compound; system; theory; remark; result
underdense amorphous InGaZnO4 of density 5.24 g/cm³; O atom (bonded to 2 In and 2 Zn at 2.03 to 2.16 Å), defect-free, melt-quenched sample 2; r2SCAN; "such values missed their lab check; a learned potential made the glass; the sign means little, as η is near 1"; "¹⁷O quadrupolar coupling constant C_Q 2.23 MHz; asymmetry parameter η of the electric field gradient tensor 0.92"
a-InGaZnO (In:Ga:Zn = 1:1:2); O atom (bonded to 1 In, 1 Ga and 1 Zn at 1.82 to 2.05 Å), defect-free, melt-quenched sample 6; r2SCAN; "such values missed their lab check; a learned potential made the glass; the sign means little, as η is near 1"; "¹⁷O quadrupolar coupling constant C_Q 4.85 MHz; asymmetry parameter η of the electric field gradient tensor 0.94"
a-InGaZnO (In:Ga:Zn = 1:3:6); "O atom (bonded to 1 In, 1 Ga and 2 Zn; 2.59 Å from the defect) at an O vacancy holding one H (charge -1; as H on metal; the missing O was bonded to 1 In, 2 Ga and 1 Zn; nearest metals Ga at 1.7 Å, Ga at 1.7 Å, Zn at 1.9 Å, In at 2.6 Å and Ga at 3.2 Å)"; LAK on r2SCAN geometries; "such values missed their lab check; a learned potential made the glass; metals trap two of the electrons, and in HSE06 such forms are almost never as stable as charge +1"; ¹⁷O quadrupolar coupling constant C_Q -2.52 MHz
a-InGaZnO (In:Ga:Zn = 4:1:1); "O atom (bonded to 3 In; to 4 In without the defect; 2.93 Å from the defect) at an O vacancy holding one H (charge +1; as H on metal; the missing O was bonded to 2 In and 1 Ga; nearest metals In at 2.0 Å, In at 2.2 Å, Ga at 2.9 Å, In at 3.3 Å and In at 3.9 Å)"; HSE06 on r2SCAN geometries; "such values missed their lab check; a learned potential made the glass; includes a lasting rearrangement of the glass"; ¹⁷O quadrupolar coupling constant C_Q 4.07 MHz